cubic Y2O3 (Ia-3), Cu on Y's site, on the Y site with 6 O neighbours at a mean 2.28 Å, net spin 1 μB at charge +1 and 2 μB at charge 0, in a metastable form at charge +1 by r²SCAN (remark: may be a broken-symmetry spin state; the host also self-traps holes; such energies were too low in their lab check) => vertical photoionisation energy for hole release from charge state +1 1.11 eV
reaction Ni(iPr-amd)2* → Ni(iPr-amd)* + iPr-amd* on Al/Ni-terminated NiAl(110), iPr-amd: N,N'-diisopropylacetamidinate by rev-vdW-DF2 (remark: this method missed its lab check) => forward activation barrier from the adsorbed reactant 0.21 eV, apparent activation energy relative to the gas-phase reactant -1.86 eV
α-AlF$_{3}$(11-20) slab, ligand transfer F* + Hhfac → hfac* + HF, which hands hfac to a top Al atom (originally bonded to 5 F), periodic surface cell, 1.39 nm² in area by HSE06-D3(BJ)//r2SCAN+rVV10 (remark: not checked against measurements) => initial-state adsorption energy E$_{ads}$ (negative values indicate binding) -1.59 eV, net reaction energy including product desorption, relative to the separated reactants -1.12 eV, reaction energy from the separated reactants to the adsorbed products, before desorption -0.57 eV
InGaZnO$_{4}$ (amorphous), reaction Zn-O + HCl → Zn-Cl + H-O of one molecule with one Zn-O bond, one representative 1.95 Å bond forming angles of 93°, 93° and 127° at O, with 4 O ligands on the attacked Zn and 2 Zn and 2 In on the leaving O by r2SCAN on r2SCAN+rVV10 geometries (remark: the same calculation in r2SCAN+rVV10 missed its lab check on reaction energies; a learned potential made the glass; other bonds change too; the search is unsure in glasses with a metal; the molecule falls apart with no barrier; the attacked bond doesn't fully break) => ΔE$_{rxn}$ (vs. free molecule + empty glass, negative = favourable) 1.52 eV
near-interface V_As–H defect at Al$_{2}$O$_{3}$ on the cation-terminated In$_{0.5}$Ga$_{0.5}$As(001) surface, 4.9 Å inside In$_{0.5}$Ga$_{0.5}$As from interface 1, the cation-terminated top In$_{0.5}$Ga$_{0.5}$As (001) surface capped by Al$_{2}$O$_{3}$ by HSE06 (remark: one site in one model; one charge is only metastable; this method missed its lab check) => defect transition level (+2/+1) above E$_{V}$ of In$_{0.5}$Ga$_{0.5}$As 0.54 eV
wurtzite ZnO co-doped with Na (16.7% of cation sites) and Y (16.7% of cation sites), no applied stress, one SQS realization with cell contents Zn$_{32}$Na$_{8}$Y$_{8}$O$_{48}$ by r2SCAN+rVV10 => average Born effective charge of O perpendicular to the c axis -2.10 e, mean Z*$_{zz}$ of O (z ∥ c) -2.16 e
amorphous GeS$_{2}$ with one added Li atom, charge state q = +1, electron chemical potential at midgap, average over the cells' most stable sites by r2SCAN+rVV10 on r2SCAN geometries (remark: not checked against measurements; a learned potential made the glass; the guest binds to a flaw of the glass in some cells; the glass settled further in some cells) => incorporation energy with respect to bulk Li -1.80 eV, solution energy relative to an isolated Li atom -3.42 eV
Si(001)/SiO$_{2}$/HfO$_{2}$ stack, O atom (bonded to 1 Si at 1.66 Å and 2 Hf at 2.14 to 2.44 Å; 1.7 Å from the defect's centre; 0.4 Å into the amorphous HfO2 from the SiO2/HfO2 interface nearest the channel's upper face) at an O vacancy (charge 0; 0.1 Å into the amorphous HfO2 from the SiO2/HfO2 interface nearest the channel's upper face) in a stack by r2SCAN ΔSCF on HSE06 geometries (remark: atoms' shifts narrowly missed their lab check; one small model of the interface; includes a wider rearrangement of the stack; atoms move off their sites; a final state kept from drawing electrons into an empty level) => O 1s CLS vs. the same atom with the defect absent 0.30 eV
sapphire (alumina), magnesium–nitrogen complex (Mg$_{Al}$–N$_{O}$), charge +3, spin 1/2, about C1 symmetry, nucleus: Mg with 5 O at 1.89 to 2.16 Å and 1 N at 2.11 Å, part of the defect, 2.11 Å from the atom with the most spin by PBEsol on HSE06 geometries (remark: the isotropic part lacks core polarization) => ²⁵Mg Fermi contact term a$_{iso}$ 0.65 MHz, anisotropic ²⁵Mg hyperfine coupling constant b (A∥ = a + 2b) -0.62 MHz
hydroxylated monoclinic-HfO$_{2}$(-111) carrying 2.3 terminal and 2.3 bridging OH/nm², one impact of a neutral 25 eV Ar atom, incident along the normal, aimed at a point 0.1 Å from the highest Hf atom, on a line that passes 1.78 Å from O 0.7 Å below the top and 0.10 Å from Hf 1.7 Å below the top, slab at 0 K by r2SCAN molecular dynamics (remark: the total energy wasn't well conserved; one trajectory, not a mean) => maximum O recoil energy in the slab 2.24 eV, maximum Hf recoil energy in the slab 11.18 eV, maximum H recoil energy in the slab 0.47 eV
AbC/BcA-stacked SnSSe over SnS$_{2}$ (Se, Sn and S planes from the bottom up), stacking written from the bottom layer up, anion sites capitalized, lattice mismatch fully accommodated by strain by HSE06-D3(BJ) on r2SCAN+rVV10 geometries (remark: not checked against measurements) => ΔV (top vacuum − bottom vacuum) -303.0 mV
amorphous indium gallium zinc oxide with an atomic ratio of In:Ga:Zn = 1:1:4, Zn atom (bonded to 4 O at 1.93 to 1.99 Å), sample 6, generated by quenching, no defect introduced by LAK on r2SCAN geometries (remark: such values missed their lab check; a learned potential made the glass) => nuclear quadrupole coupling constant C_Q of ⁶⁷Zn 12.0 MHz